At the G0W0 from r²SCAN, with the vacuum from r²SCAN level, the (110) facet of Li$_6$Ba$_8$Mg$_2$NF$_{23}$ (Immm, no. 71) (remark: about 1.3 eV more on a face of like energy) shows an electron affinity by G0W0 of -0.87 eV and an ionisation energy by G0W0 at the most stable face of 4.32 eV.